[RPBE on r2SCAN geometries] clean W(110) surface after addition of 4.7 O/nm², recoil ejection of WO from the surface, WO with its shared ligands kicked outward normal to the surface, its W bonded to 10 surface W and 1 surface O atoms, its O atoms making 2 bonds to surface W, W 1.15 Å under the uppermost atom, 0.85 nm², 0 K (remark: the same calculation in r2SCAN missed its lab check on differences between elements' cohesive energies): ΔE for removal of neutral WO to infinity (all atoms frozen) = 11.63 eV
[RPBE ΔSCF on r2SCAN+rVV10 geometries] bare (010) surface of NiSi (space group Pnma, b < a and b < c), N atom (bonded to H, C and Si, and to Si of the surface) of intact adsorbed SiH2(NHtBu)2, at a coverage of 0.44/nm² (remark: its lab check passed, but had no case like this; the thin slab distorts; the surface is metastable, as it has a lower form): N 1s core-level binding energy relative to EF (calibrated against one experimental peak) = 399.41 eV
[r2SCAN+rVV10] fluorine-terminated m-ZrO2(-111) with a F surface density of 18.0 nm⁻², reaction Zr* + 4 F* + 3 C2H6(g) → Zr vacancy + ZrF(C2H5)3(g) + 3 HF(g) at a top Zr atom (originally bonded to 6 F; already out on the surface, 6.4 Å from its lattice site), for a reconstructed variant of the surface, lateral cell area 1.33 nm² (remark: this method missed its lab check on which materials etch; the last uptake includes an O atom's return to its site; the surface has many rebuilt forms, and lower ones may exist; the surface is metastable, as it has a lower form): net reaction energy per atom removed = 10.13 eV
[LAK + Landauer transport] fcc Rh Σ3(112)[1-10] symmetric tilt GB with Sn solute, substitutional (Rh replaced), solute loading 2.83 atoms per nm² (remark: the same calculation in r2SCAN missed its lab check on pure metals' clean boundaries; may not be converged): segregation-induced change in GB specific resistance = 0.135 fΩ m², AR = 0.482 fΩ m², average electron reflection coefficient = 52.9 %, Landauer–Büttiker conductance per unit area = 1.098 ×10¹⁵ S/m²